First-principles data

monoclinic W3TeS5 (space group C2/m, monoclinic) / HSE06 / calculated VBM–CBM gap 0.87 eV
rhombohedral AlCrO3 (space group R-3, rhombohedral) / HSE06 / mean atomic volume 9.0 A^3/atom